Computed values

Ru solute at the Cu(111)∥BLG coincidence-lattice interface, 1 solute per 0.66 nm², 12:13 surface-cell coincidence, twist 16.1°, graphene strain -1.5% and -1.5% by r²SCAN+rVV10 (remark: not checked against measurements; an idealized interface, with no sites tried inside the graphene) → free-surface segregation energy from a substitutional site in bulk Cu (negative if bound) (solute on the graphene fracture surface) 4.44 eV
Hf segregant at the N-terminated Cu(111)/TiN(111) coincidence interface, areal solute density 1/0.66 nm⁻², commensurate 4:3 surface cells, θ = 30°, ε(TiN) = -2.4%, -2.4% by DFT-r2SCAN (remark: not checked against measurements; an idealized interface, with no sites tried inside the TiN; the two sides sheared, so it depends on the coverage) → ΔE_seg (free surface) for a solute moving from a bulk Cu substitutional site onto the TiN fracture surface, negative if bound -4.16 eV
aluminum segregated at the Cu(111)∥C-terminated 3C-SiC(-1-1-1) coincidence interface, areal solute density 1/0.72 nm⁻², commensurate 13:9 surface cells, θ = 13.9°, ε(SiC) = -1.4%, -1.4% by DFT-r2SCAN (remark: not checked against measurements; an idealized interface, with no sites tried inside the SiC; includes a transfer of charge that parted faces wouldn't have) → ΔE_seg (free surface) for a solute moving from a bulk Cu substitutional site onto the SiC fracture surface, negative if bound -1.66 eV
F impurity at the coincidence interface of (111)-oriented Cu and (0001)-oriented Ru, A = 0.72 nm² per solute, coincidence lattice of 13:12 surface meshes, azimuthal rotation 16.1°, Ru strained by -2.7% and -2.7% by DFT-r2SCAN (remark: not checked against measurements; an idealized interface, with no sites tried inside the Ru; the conductor would break within itself first) → ΔE_seg at the Ru fracture surface, referenced to the substitutional solute in bulk Cu (< 0 favors segregation) -2.38 eV